First-principles data

Compound  Space group  System  Theory  Remark  E$_{form}$ [eV]
Y2IrNiAl  Imm2  neutral Ni-site vacancy (V_Ni), 30-atom simulation cell, with respect to the elemental phases  BEEF-vdW  doubtful: it includes the strain energy of another functional's geometry  1.72
Pd$_{2}$P  P31m  neutral H in an interstitial position ($\mathrm{H_{i}}$), supercell of 27 atoms, under phosphorus-rich conditions  r²SCAN  -  0.64
Zr4InC2Se  P-6m2  neutral In vacancy, 32-atom cell, from the pure elements  r²SCAN  -  2.84
ScPt5Pd2  I4/mmm  neutral Pt-on-Pd antisite, 32-atom cell, from the pure elements  vdW-DF-C09  doubtful: it includes the strain energy of another functional's geometry  0.01